First-principles data

1. ScN in Fm-3m, on the lattice of TiN: DFT (r2SCAN) electronic density of states near the Fermi level (within about 0.2 eV) 0.018 states/eV per atom